Ti at the Σ3 (112)[1-10] symmetric tilt grain boundary in fcc Al, substituting on the most compressed Al site, one solute atom per 0.78 nm²
functional: r2SCAN
remark: this method missed its lab check; may depend on the cell's size
E_seg vs. substitutional solute in bulk Al (E_seg < 0: segregation favored): 0.11 eV